Task: estimate the PBEsol result for a neutral vacant Sc site (Va(Sc)) (next to 7 Ir, 1 Pt and 6 Sc) in PtIr5Sc6 in Cmmm (36-atom supercell, referenced to the pure elements) (remark: doubtful).
Answer: formation enthalpy 3.8 eV